With EAM (force field), we obtain for FePtPdNi (Pmmm) (ε_[010] = +1%, uniaxial) an E_strained − E_unstrained of 0.371 meV atom⁻¹ and a σ_uniaxial (tensile > 0) of 0.908 GPa.